First-principles data

Compound & Space group & Theory & Computed band gap [eV] \\
\hline
ZnAl8As6Se4 & C222 & HSE06 & 2.37 \\